1. scandium nitride (#225), in shear on (110) along [1-10], other stresses relaxed: r²SCAN (remark: past the first instability in r2SCAN) E_strain at shear strain γ = 28% 303.4 meV atom⁻¹, E_strain at shear strain γ = 31.5% 357.8 meV atom⁻¹, E_strain at shear strain γ = 35% 410.7 meV atom⁻¹
2. BeTe (F-43m), in shear on (111) along [-1-12], other stresses relaxed: r²SCAN E_strain at shear strain γ = 21% 127.7 meV atom⁻¹, E_strain at shear strain γ = 24.5% 174.3 meV atom⁻¹, E_strain at shear strain γ = 28% 226.1 meV atom⁻¹, E_strain at shear strain γ = 29.8% 253.0 meV atom⁻¹, E_strain at shear strain γ = 30.6% 266.4 meV atom⁻¹, E_strain at shear strain γ = 31.5% 278.9 meV atom⁻¹